Simulation summary

PBEsol ΔSCF on r2SCAN+rVV10 geometries gives a surface Zr atom (bonded to 6 O, and to S of the adsorbate; 1.1 Å below the adsorbate-free surface's top heavy atom) beside intact adsorbed H2S on bare monoclinic-phase ZrO2 (-111) substrate (coverage 0.75 per nm²) (remark: its lab check passed, but had no case like this; at best metastable, as a reacted form is lower; less sure for a transition metal in a compound) a core-level Zr 3d5/2 binding-energy shift (relative to the substrate's own line) of 0.13 eV.
harmonic transition-state theory on optB88-vdW//rev-vdW-DF2 gives the reaction Ru(CH2CHCHCH2)(PhEt)* → Ru(CH2CHCHCH2)* + PhEt* on Ru(10-11) (PhEt: ethylbenzene) (remark: the same calculation in rev-vdW-DF2 missed its lab check on barriers) a log10 of the backward rate constant in s⁻¹ (300 °C, per site at unit coverages) of 7.9.
LAK on r2SCAN geometries predicts that a Ga atom (bonded to 6 O; 3.85 Å from the defect) at an O vacancy holding two H (charge 0; as two H on metals; the missing O was bonded to 1 In, 1 Ga and 1 Zn; nearest metals Ga at 1.7 Å, Zn at 2.1 Å, In at 2.3 Å, Ga at 3.3 Å and Ga at 3.7 Å) in non-crystalline In–Ga–Zn oxide with [In]:[Ga]:[Zn] = 1:4:1 (remark: such values missed their lab check; a learned potential made the glass) has a quadrupole coupling C_Q of ⁷¹Ga of -26.6 MHz.
HSE06 gives Cr in an interstitial position neighboring a Sn substitutional in Si (charge +1, spin 5/2, about C2v symmetry, nucleus: Si with 3 Si at 2.32 to 2.39 Å, 1 Cr at 2.51 Å and 1 Sn at 2.61 Å, 2.51 Å from the atom with the most spin, mean of 2 alike) a net spin on the atom (in its Voronoi cell) of 0.091 electrons, a net s spin on the atom (in its PAW sphere) of -0.004 electrons, a net p spin on the atom (in its PAW sphere) of 0.017 electrons and a net d spin on the atom (in its PAW sphere) of 0.008 electrons.
r2SCAN+rVV10 gives CF2 adsorbed on a free monolayer of MoSe2 (coverage 0.66 per nm², intact) (remark: not checked against measurements) an adsorption energy (negative if bound) of -0.19 eV.
rev-vdW-DF2 predicts that Zr(NEtMe)4 adsorbed on bare Ti(0001) (coverage 0.64 per nm², intact) (remark: at best metastable, as a reacted form is lower in r2SCAN+rVV10) has a shortest bond from adsorbate Zr to surface Ti of 2.77 Å.
optB88-vdW//rev-vdW-DF2 gives H loss from cyclo[CCCH2CH2CCH(O)CH2CH2]* to the surface, giving cyclo[CCCH2CH2CH(O)CCH2CH]* + H*, on Ir(100) (remark: not checked against measurements) a reaction energy (each species adsorbed separately) of -0.18 eV.
rev-vdW-DF2 predicts that scission of surface-bound Ti(CH2)(CH3) into surface-bound Ti(CH3) and CH2 on the Si/Ti termination of Ti5Si3(0001) (remark: this method missed its lab check; the program warned about an electronic state) has an activation barrier from the adsorbed reactant of 0.05 eV.
r2SCAN ΔSCF predicts that an In atom (with a share of the trapped electrons; neighbours O at 2.18, 2.20, 2.35 and 2.49 Å; nearest metal In at 2.78 Å; 4.08 Å from the defect) at interstitial H (charge -1; as a hydroxyl; nearest metals Ga at 2.3 Å, Ga at 2.5 Å, Ga at 2.5 Å, Ga at 2.6 Å and In at 3.0 Å) in amorphous indium gallium oxide with an atomic In:Ga ratio of 1:2 (remark: not checked against measurements; a learned potential made the glass; metals trap two of the electrons, and in HSE06 such forms are almost never as stable as charge +1; includes a lasting rearrangement of the glass; without the cell's charged background, about 0.2 eV higher per unit of positive charge) has a core-level In 3d binding-energy shift (relative to its element's mean in the defect-free film) of -0.52 eV.
r2SCAN+rVV10 on r2SCAN geometries gives cleavage along the (10-11) plane of TaLiO3 (space group R3c) (LiNbO3-type structure, a corrugated cut whose sides interlock by 0.60 Å, with O outermost on both sides) (remark: not checked against measurements; may depend on the slab's thickness; this cut was chosen for its relaxed work, and a flat one may break fewer bonds) a rigid work of separation (both faces together, unrelaxed) of 6.44 J/m².
LAK predicts that the O vacancy in Ti3AlC(001)/m-HfO2(001)/Ti3AlC(001) (4.1 Å from the electrode's outer plane at interface 1, in the monoclinic HfO2, at a site bonded to 4 Hf, 7.5×10¹³ per cm²) (remark: one site in one model; not checked against measurements) has a formation energy at the electrode's Fermi level (against O2 molecules) of 6.21 eV, a scavenging energy to move this site's O into the electrode (negative if favourable) (between the electrode's inner atoms) of 2.36 eV, a scavenging energy to move this site's O into the electrode (negative if favourable) (in a vacancy of C that the electrode already has) of 1.05 eV and an energy to move this site's O to the nearer interface (negative if favourable) of 0.66 eV.
r2SCAN+rVV10//rev-vdW-DF2 predicts that H loss from cyclo[CH2CH2CH2CH2CH2CH2CHCH]* to the surface, giving cyclo[CH2CH2CH2CHCH2CH2CHCH]* + H*, on Rh(100) (remark: not checked against measurements) has a reaction energy (each species adsorbed separately) of -0.04 eV.
ωB97M-V//ωB97X-D3(BJ) gives gaseous Co(NH2)(cod)⁺ (quartet, cation of: amido(1,5-cyclooctadiene)cobalt) (remark: the doublet is spin-contaminated, so the true gap may differ much) an electronic energy of the doublet relative to the quartet of 0.39 eV.
binary-encounter-Bethe (BEB) theory on Hartree-Fock orbitals with an ωB97M-V threshold predicts that gaseous ZrO(OH)2 (name: dihydroxooxozirconium) (remark: not checked against measurements) has a total electron-impact ionization cross section at 12 eV of 0.114 Å² and a total electron-impact ionization cross section at 15 eV of 0.957 Å².
HSE06 gives Na at the Zn position neighboring Ag at the Zn position in zinc-blende ZnS (in its lowest form at each charge) (remark: the pair may not be bound; not checked against measurements) a transition level above the valence band top at a hydrostatic volume change of -1.5% (-1/-2) of 1.288 eV, a transition level above the valence band top at a hydrostatic volume change of +1.5% (-1/-2) of 1.266 eV, a transition level above the valence band top at -2% biaxial strain in the (001) plane in the most favourable orientation (-1/-2) of 1.264 eV, a transition level above the valence band top at +2% biaxial strain in the (001) plane in the most favourable orientation (-1/-2) of 1.199 eV, a transition level above the valence band top at -1% strain under uniaxial stress along [110] in the most favourable orientation (-1/-2) of 1.263 eV and a transition level above the valence band top at +1% strain under uniaxial stress along [110] in the most favourable orientation (-1/-2) of 1.260 eV.
rev-vdW-DF2 gives Ru(dmbd)(CO) adsorbed on Al/Ru-terminated RuAl(110) (dmbd: 2,3-dimethylbutadiene) (remark: this method missed its lab check) a formation energy (against Ru(s), CH4(g), H2O(g) and H2(g)) of 5.52 eV.
r2SCAN+rVV10 gives GaAs(110) slab, initially bare, with Br surface coverage of 11.8 atoms per square nanometre (1.35 nm² cell) (remark: a rebuilt layer, which a real surface needn't reach; this method missed its lab check on level shifts) a highest occupied level of the slab's upper half (relative to vacuum) of -6.38 eV and a lowest unoccupied level of the slab's upper half (relative to vacuum) of -4.45 eV.
PBE0-D3(BJ)/SMD//B3LYP-D4 predicts that the reaction of H3O⁺(aq) with the SiO2 model cluster Si(OH)3-OSiH3 that hydrolyzes the Si–O bond (4 further explicit waters, etchant at 1 mol/L, an alternative to the lowest path found, associative path) (remark: this method missed its lab check; probably too high, as the hydronium must stay beside the bond) has a Gibbs energy barrier at 25 °C (largest rise from the reactants or any minimum reached first) of 89.7 kJ/mol.
B3LYP-D4/C-PCM gives the third transition state in the aqueous cleavage of the Si-O bond of Si(NH2)3-OSiH3 (a cluster model of silicon oxynitride) by HF with HCl (3 further explicit waters, etchant at 1 mol/L, its parts already together, associative path; at this point: H transfer) a Si-O distance (bond to the leaving group) of 1.738 Å and a magnitude of the imaginary frequency of 518 cm-1.
r²SCAN predicts that Mn replacing Al at the coincidence heterointerface of Al3Sc(111) and the Ta-terminated (0001) face of WC-prototype TaN (most stable site, one solute atom per 0.87 nm², matched at 1:4 surface cells, rotated by 0°, TaN strained by -1.6% and -1.6%) (remark: an idealized interface, with no sites tried inside the TaN) has a shortest Mn-Al distance from the solute of 2.80 Å, a shortest Mn-Sc distance from the solute of 2.87 Å, a Hirshfeld magnetic moment of the Mn solute of 3.85 μB and a Voronoi volume of the Mn solute of 17.1 Å³.
RPBE predicts that an ordered alloy with Hf substituting for 1 of 16 W atoms in W (space group Im-3m) (neutral W15Hf cell of symmetry Pm-3m, in tension along [100], other stresses relaxed) has a true tensile stress (at 15% tensile strain) of 26.7 GPa, a true tensile stress (at 17.5% tensile strain) of 26.4 GPa and a true tensile stress (at 20% tensile strain) of 24.5 GPa.
rev-vdW-DF2 gives an ordered monolayer of the carboxylic acid C19H38O2 (R-COOH → RCOO* + ½ H2, R = octadecyl) on bare CoSi2(111), ending in a Si-Co-Si trilayer (5.47 molecules per nm², 2 per cell) (remark: not checked against measurements) a reaction energy per molecule (from the uncoated surface and the gas, negative if favourable) of -1.29 eV, a reaction energy per area (from the uncoated surface and the gas, negative if favourable) of -7.1 eV/nm² and a work function of the uncoated surface of 5.30 eV.
LC-ωPBE-D3(BJ)/SMD//B3LYP-D4 gives the aqueous cleavage of the Si-O bond of Si(OH)2-O in the ring Si(OH)2O(SiH2O)4 (a cluster model of SiO2) by OH⁻ with N(CH3)4⁺ (3 further explicit waters, etchant at 1 mol/L, its parts already together, associative path) (remark: this method missed its lab check; the change with temperature is unreliable) a log10 of the Eyring rate per bond in s⁻¹ (80 °C, 1 mol/L of preassociated etchant) of 2.2.
optB86b-vdW predicts that a stack of two α-In2Se3-type Al2Se3 quintuple layers in the AbBcA BaCcB configuration with their tetrahedrally coordinated sides at the outer surfaces (sites lettered from the bottom, anions in capitals) (remark: not checked against measurements) has an electrostatic potential step (vacuum above minus below) of 24.4 mV, an interlayer shear mode of rigid layers of 13.6 cm-1, an interlayer breathing mode of rigid layers of 26.1 cm-1 and a mean electrostatic potential at the upper layer's atoms minus the lower's of 21.5 mV.